First-principles data

Q: What does GAM give for a neutral vacancy on the silver sublattice (V_Ag) (4-fold site) in Ag5F3Br2 [C2/m] (30 atoms per supercell, pure elements as reference) (remark: doubtful: it includes the strain energy of another functional's geometry)?
A: The formation enthalpy is 0.84 eV.

Q: What does MACE-MPA-0 (machine-learned potential) give for sulfur replacing carbon (S_C) in Ta4NbC4 [I4/m] (sublattice concentration 1/16)?
A: The substitution energy E_sub is 0.98 eV.

Task: estimate the DFT-r2SCAN result for Ta2Ni3Al [P63/mmc].
Answer: unit-cell parameter a 4.871 Å, lattice constant c 7.710 Å, theoretical density 11.84 g/cm³, average nearest-neighbor distance ⟨dNN⟩ 2.493 Å and shortest interatomic distance 2.364 Å

Q: What does DFT-HSE06 give for palladium replacing nickel (Pd_Ni) (site 3 of 3) in Pt6Ni5P [Immm] (with 20% palladium)?
A: The DOS within ~0.4 eV of EF is 0.281 states/eV per atom, the spin polarization near the Fermi level is -9.69 %, the total magnetization of the cell is 6.026 μ_B and the maximum atom-resolved spin moment is 1.405 μ_B.

Q: What does DFT (LDA) give for a neutral S-on-As antisite in Mo2AsS2 [P-1] (30-atom cell, from the pure elements) (remark: doubtful: it includes the strain energy of another functional's geometry)?
A: The formation enthalpy is -0.91 eV.

Task: estimate the MS1 result for B1 YP.
Answer: DOS within ~0.4 eV of EF 0.067 states/eV per atom

Q: What does DFT-r2SCAN give for iodine replacing bromine (I_Br) in a sheet of C3NH5Br (sublattice concentration 1/4)?
A: The theoretical max. energy gap near EF is 3.787 eV and the theoretical HOMO-LUMO gap is 3.787 eV.

Task: estimate the BLYP result for Mg3Rh2Zn4 [C2/m].
Answer: DOS within ~0.2 eV of EF 0.336 states/eV per atom

Q: What does DFT-PBEsol give for tungsten replacing scandium (W_Sc) (next to 3 C) in Sc8C3O [R-3m] (sublattice concentration 1/16)?
A: The DOS within ~0.4 eV of EF is 0.679 states/eV per atom.

Q: What does PBEsol+D3 give for a neutral O interstitial in Hg2Zn2OF6 [Fd-3m] (44-atom cell)?
A: The theoretical HOMO-LUMO gap is 0.570 eV.

Task: estimate the GAM result for BaSrUCoO6 [F-43m].
Answer: maximum atom-resolved spin moment 2.586 μ_B

Task: estimate the DFT-PBEsol result for a (10-10)-oriented MgCuAs surface [P63mc] (7.1 Å thick film).
Answer: theoretical band gap 0.00 eV

Q: What does DFT-PBEsol give for a (001)-oriented Y6AuAg5 surface [P2/m] (7.6 Å thick film)?
A: The work function φ is 3.33 eV.

Task: estimate the DFT-r2SCAN result for a neutral vacancy on the zinc sublattice (V_Zn) (site 2 of 3) in CdHg2Zn3Te6 [Cm] (36 atoms per supercell, pure elements as reference).
Answer: formation enthalpy 2.42 eV

Q: What does DFT-HSE06 give for a (001)-oriented wolframite-type FeVO4 surface (4.8 Å thick film) (remark: not the ground state)?
A: The theoretical band gap is 3.17 eV.
When bulk FeVO4 (P-1) is measured, the optical gap is 2.1 eV.

Q: What does DFT-HSE06 give for a (11-20)-oriented CdAlAsSe surface [R3m] (6.2 Å thick film)?
A: The IP is 5.86 eV.